MgZnO2 (Pmc21) with 12.5% of the Zn sites occupied by Ce (2.6×10²¹ cm⁻³), ordered alloy phase, periodic dopants in the neutral charge state, undoped r2SCAN lattice vectors, spin-orbit effects omitted
functional: DFT (r2SCAN)
remark: not checked against measurements; dopant states pin the Fermi level, so the carrier count is an estimate
mean energy of the lowest majority-spin Ce f level in the conduction band (above the valence band edge): 4.22 eV
bottom of the lowest majority-spin Ce f level in the conduction band (above the valence band edge): 3.57 eV
top of the lowest majority-spin Ce f level in the conduction band (above the valence band edge): 4.65 eV
filling of the lowest majority-spin Ce f level in the conduction band: 49 %
share on Ce of the lowest majority-spin Ce f level in the conduction band: 87 %